Simulation summary

formula & system & functional & distance between the central Ti and the leaving N [angstrom] & magnitude of the unstable-mode frequency [1/cm] & forming Ti–F bond distance [angstrom] & forming bond–leaving group bond angle [deg] \\
\hline
first transition state in the aqueous cleavage of the Ti-N bond of Ti(OOH)(OH)2-NHTi(OH)3 (a cluster model of titanium nitride in peroxide) by F⁻ & 3 further explicit waters, etchant at 1 mol/L, a path on which the metal first binds the new group; at this point: Ti-F forms & B3LYP-D4/C-PCM & 2.185 & 94 & 2.845 & 90 \\